- clean InP(110), reaction SiH4(g) → SiH3* + H* (dissociative adsorption; SiH3 goes to the P atom and H to the In atom) at two top atoms that face each other across a trough (bare In and bare P), 1.47 nm² cell: r2SCAN+rVV10 TS bond length of the new Si-P bond 2.35 Å, TS bond length of the new H-In bond 1.83 Å, TS bond length of the scissile Si-H bond 2.04 Å